PBEsol on rescaled r²SCAN geometries predicts that decohesion at a (111) layer of interstitial nitrogen atoms in elemental silicon in Fd-3m (N areal density 1.95 nm⁻², i.e. 1 per 4 in-plane primitive cells, uncharged cell, interlayer spacing 2.36 Å at the cut) (remark: not checked against measurements; may be of another magnetic state) has a change in rigid work of separation per N atom relative to the pure crystal of -0.32 eV, a rigid-block cohesive strength estimated at the separation of maximum traction in r2SCAN of 23.4 GPa and a relative change in maximum cleavage stress with respect to the pristine crystal, estimated at the separation where the r²SCAN traction peaks of 9.2 %. rev-vdW-DF2 gives the reaction MoH(Cp)* → Mo(Cp)* + H* on Mo(321) (remark: this method puts whole depositions too far uphill) a reaction energy at infinite separation of the adsorbed species of -0.07 eV. r2SCAN gives Si substituting for Ti (Si(Ti)) in TiAlN2 in I41/amd (alloy with an ordered atomic arrangement) a QTAIM atomic charge q(Si) of 3.11 e, a local magnetic moment on Si of 0.01 μ_B, a V_rel of -3.5 Å^3 and a shortest Si-N interatomic distance of 1.92 angstrom. BEEF-vdW on rev-vdW-DF2 geometries predicts that an ordered monolayer of the thiol C12H10S (R-SH → RS* + H*, R = biphenyl-4-yl, H* on a surface anion) on bare α-Al2O3(0001) (2.56 molecules per nm², 1 per cell) (remark: not checked against measurements) has a SAM formation energy per molecule vs the unfunctionalized surface and gas-phase precursor (negative if exothermic) of -1.32 eV.